rhombohedral Cd5SSeTe3 (No. 160); rev-vdW-DF2 (remark: doubtful: it includes the strain energy of another functional's geometry); formation enthalpy: -0.45 eV/atom
SnBiSe3 (R-3); BEEF-vdW; CBM effective mass: 0.12 m0
Rb2AgTeH (P4/mmm); BLYP; average volume per atom: 33.4 Å³ per atom
orthorhombic ZrMo2Si6 (No. 21); PET-MAD-S 1.6 (machine-learned potential); bulk modulus: 171 GPa
cubic LaCaAuAg (No. 216); r²SCAN; average volume per atom: 25.6 Å³ per atom
TiNbVBi (I4/mmm); HISS; mean density of states in a window of roughly ±0.2 eV centred on E_F: 0.334 states/eV per atom
chalcopyrite copper indium ditelluride, [100] axis strained uniaxially by -3%; GGA-PBEsol (remark: without LO-TO splitting); highest-frequency Γ mode without LO–TO splitting: 184 cm-1
Na2HgO2 (I4/mmm), -0.5% uniaxial strain along [100]; PBEsol+D3; theoretical minimum direct band gap: 1.697 eV
Y2Sc2AlN5 (R3m), +2% uniaxial strain along [1-100]; r²SCAN (remark: without LO-TO splitting); highest-frequency Γ mode without LO–TO splitting: 661 cm-1
hexagonal Hf6PtAl2 (No. 189), -1% (11-20) biaxial strain; HSE06; average volume per atom: 20.1 Å³ per atom
trigonal TlScCdF6 (No. 149); HSE06; formation enthalpy: -3.04 eV/atom
orthorhombic Ca2SnSe4 (No. 55); vdW-DF-cx; formation enthalpy: -1.32 eV/atom
Au2S (Pn-3m), at 1 GPa; GGA-PBEsol; Voigt–Reuss–Hill shear modulus: 2.42 GPa; VRH Young's modulus: 7.18 GPa; elastic stiffness c11: 89.62 GPa; elastic stiffness c12: 85.62 GPa; elastic stiffness c44: 2.74 GPa
MnNi7 (Fm-3m); SevenNet-0 (machine-learned potential); Voigt–Reuss–Hill shear modulus: 72.44 GPa; VRH Young's modulus: 194.8 GPa; elastic stiffness c11: 271.5 GPa; elastic stiffness c12: 177.3 GPa; elastic stiffness c44: 96.67 GPa; Hill-averaged Poisson ratio: 0.344
tetragonal WZnAl2 (No. 119), -1% (001) biaxial strain; SOGGA; average volume per atom: 14.1 Å³ per atom
trigonal HgZn3SeTe3 (No. 156); PET-OMat-S (machine-learned potential); wavenumber of the lowest-lying optical phonon at the Brillouin zone centre (negative if imaginary): 20.62 cm-1